First-principles data

formula; space group; system; functional; remark; total spin moment per cell [Bohr magnetons]; largest on-site spin moment [Bohr magnetons]
Si6CGe5; Pmm2; Sb substituting for Si (site 2 of 4), 1 in 12; rSCAN; doubtful; 0.424; 0.085
InAlPAs; P3m1, no. 156; neutral aluminum-on-phosphorus antisite defect (next to 3 Al and 1 In), 36-atom cell; r²SCAN; -; 2; 0.164
Ni3Zn2O8; P63mc, no. 186; phosphorus on the oxygen site (next to 3 Ni), 1 in 16; PBE; doubtful: the moment doesn't fit the electron count, so bands are partly filled on this k-mesh; 6.442; 0.770
lanthanum yttrium oxide; P3m1, no. 156; zirconium on the yttrium site, 25% Zr; PBEsol; -; 1; 0.094